Computed values

| formula | case | theory | remark | result |
|---|---|---|---|---|
| gaseous MoH2Cl4⁺ | doublet, in loosely held pieces, cation of: tetrachlorodihydridomolybdenum | ωB97X-D3(BJ) | - | shortest Mo-H distance 3.338 Å; shortest Mo-Cl distance 2.154 Å |
| Mo(110) under a methylated silica monolayer that faces it with 4 hydroxyl groups per Si8O12 cell | model low-k film | r2SCAN+rVV10 | an idealized interface | shortest Mo-H distance 2.63 Å; shortest Mo-O distance 2.25 Å; shortest Mo-Si distance 3.65 Å; work function including the monolayer's own dipole 2.75 eV; Bader charge of the monolayer per cell -0.33 e |
| gaseous MoH5 | - | PBE0-D3(BJ) | - | shortest Mo-H distance (centre to ligand) 1.643 Å; longest Mo-H distance (centre to ligand) 1.702 Å; intrinsic atomic orbital charge on the central Mo 0.65 e; Bader charge on the central Mo 1.40 e |